Calculated properties

compound  symmetry  method  result
MgNiIrGa  F-43m, cubic  r2SCAN  energy above hull (E_hull) 35 meV atom⁻¹
Ba₅Ga₂N₄  Cmce, orthorhombic  r2SCAN+rVV10  energy above hull (E_hull) 73 meV atom⁻¹; cohesive energy E_c 3.96 eV per atom; total DOS at the Fermi energy 0.10 per eV per atom; unenhanced Sommerfeld coefficient γ 2.5 mJ/(mol K²); mass per unit volume 5.39 g/cc
Na₂CaUSe₄  P2/m, monoclinic  r2SCAN+rVV10  energy above hull (E_hull) 11 meV atom⁻¹
Sb₂Te₃  C2/m, monoclinic  r2SCAN+rVV10  energy above hull (E_hull) 41 meV atom⁻¹
Ac2Br5  P21/m  r2SCAN+rVV10  energy above hull (E_hull) 38 meV atom⁻¹; cohesive energy E_c 4.40 eV per atom; mass per unit volume 5.85 g/cc; SOC-corrected formation energy -2.233 eV per atom
BaLa2CoS5  I4/mcm  r2SCAN  energy above hull (E_hull) 0.0 meV atom⁻¹
CaMn₂AsO₄  C2, monoclinic  r2SCAN+U  energy above hull (E_hull) 163 meV atom⁻¹
Cr2RhIr  Pmmm  r2SCAN  energy above hull (E_hull) 11 meV atom⁻¹
Sb8Te9  R-3m  r2SCAN+rVV10  energy above hull (E_hull) 3 meV atom⁻¹
Rb₃Ag₂CuCl₈  C2/m, monoclinic  r2SCAN+U+rVV10  energy above hull (E_hull) 73 meV atom⁻¹; mass per unit volume 3.52 g/cc
Ba₅Si₂Sb  I4/mcm, tetragonal  r2SCAN  energy above hull (E_hull) 0.0 meV atom⁻¹; cohesive energy E_c 3.50 eV per atom; total DOS at the Fermi energy 0.02 per eV per atom; unenhanced Sommerfeld coefficient γ 0.40 mJ/(mol K²); SOC-corrected formation energy -0.746 eV per atom
InP₃  R-3m, rhombohedral  r2SCAN  energy above hull (E_hull) 54 meV atom⁻¹
Ca₅Bi₂As  Pnma, orthorhombic  r2SCAN+rVV10  energy above hull (E_hull) 0.0 meV atom⁻¹; cohesive energy E_c 3.57 eV per atom; mass per unit volume 4.79 g/cc; SOC-corrected formation energy -1.152 eV per atom
potassium electro-sodalite (K₄Al₃Si₃O₁₂)  -  r2SCAN  energy above hull (E_hull) 15 meV atom⁻¹
VFePd₁₄  P4/mmm, tetragonal  r2SCAN  energy above hull (E_hull) 17 meV atom⁻¹; cohesive energy E_c 4.30 eV per atom; total DOS at the Fermi energy 0.91 per eV per atom; unenhanced Sommerfeld coefficient γ 34.2 mJ/(mol K²); mass per unit volume 11.28 g/cc
Sm₃Ru  Pnma, orthorhombic  r2SCAN  energy above hull (E_hull) 0.0 meV atom⁻¹